formula  space group  system  theory  calculated smallest direct gap [eV]
Cs2I6Sn double perovskite  -  -1% uniaxial strain along [001]  hybrid DFT (HSE06)  0.711
La2YAl3O9  Cmmm  +1% biaxial strain in the (001) plane  DFT-PBE  3.373